Calculated properties

CdPb3S2Se2 in R3m, #160 (+1.2% shear strain between [11-20] and [1-100]) was studied in HSE06, where its calculated smallest valence-to-conduction band gap at the same k-point equals 1.008 eV, its strain-induced change in total energy equals 0.213 meV per atom and its shear component of the stress tensor equals 0.216 GPa.
Cu2AgPS4 in Pmn2_1, #31 (+0.8% uniaxial strain along [010]) was studied in GW (G0W0 from HSE06), where its calculated smallest valence-to-conduction band gap at the same k-point equals 2.531 eV.
K2AgSb in Cmcm (-2.25% uniaxial strain along [100], other dimensions held) was studied in WC, where its calculated smallest valence-to-conduction band gap at the same k-point equals 1.323 eV.
Within r2SCAN+rVV10, Ga3InTe3Se in P3m1, #156 is found to have a calculated smallest valence-to-conduction band gap at the same k-point of 0.924 eV.
Within r2SCAN+rVV10, orthorhombic silicon diselenide is found to have a calculated smallest valence-to-conduction band gap at the same k-point of 2.216 eV.
Within WC, Ti4Pt4Sn3Si in Pmm2 (on the lattice of Ti4Pt4Ge3Si) is found to have a calculated smallest valence-to-conduction band gap at the same k-point of 0.899 eV.
Within PBEsol, SnSSe in I2_12_12_1, #24 is found to have a calculated smallest valence-to-conduction band gap at the same k-point of 1.351 eV.
Th2NiMgN4 in Pmm2, #25 (+4.5% shear strain between [001] and [100]) was studied in HSE06 (remark: doubtful), where its calculated smallest valence-to-conduction band gap at the same k-point equals 0.900 eV.
Within TASK, GaB4As3PSb in P1, #1 (-0.8% uniaxial strain along [100]) is found to have a calculated smallest valence-to-conduction band gap at the same k-point of 2.367 eV.
InAl3S6 in Cm, #8 was studied in HSE06, where its calculated smallest valence-to-conduction band gap at the same k-point equals 3.456 eV.
Al3NAs2 in I-4m2, #119 (+4.5% biaxial strain in the (001) plane) was studied in GLLB-SC, where its calculated smallest valence-to-conduction band gap at the same k-point equals 2.014 eV.
Within LDA+SOC, polonium dioxide (PoO2) in Fm-3m, #225 is found to have a calculated smallest valence-to-conduction band gap at the same k-point of 2.624 eV.
ZrPt2SSe5 in Cm was studied in HISS, where its calculated smallest valence-to-conduction band gap at the same k-point equals 1.657 eV.
Within sX-LDA, lead(IV) sulfide (PbS2) in Pa-3, #205 is found to have a calculated smallest valence-to-conduction band gap at the same k-point of 1.456 eV.
Within PBEsol, gallium niobate (GaNbO4) in I-4m2, #119 is found to have a calculated smallest valence-to-conduction band gap at the same k-point of 2.097 eV.
Within GFN1-xTB (tight binding), B2NP in P-4m2, #115 (at 6 GPa) is found to have a calculated smallest valence-to-conduction band gap at the same k-point of 3.301 eV.